| Formula | Symmetry | Theory | Result |
|---|---|---|---|
| AcBO3 | P21/m, No. 11 | DFT (r2SCAN) | mean surface energy of the equilibrium shape 0.68 J/m²; share of the equilibrium shape on its main form of face 57 %; flatness of the equilibrium shape 1.36; elongation of the equilibrium shape 1.09; sphericity of the equilibrium shape 0.81; formation energy of a 5 nm particle -3.262 eV per atom |
| CsLuAu2Sb2 | P63/mmc, No. 194 | DFT (PBEsol) | shear modulus 17 GPa; Young's modulus 46 GPa |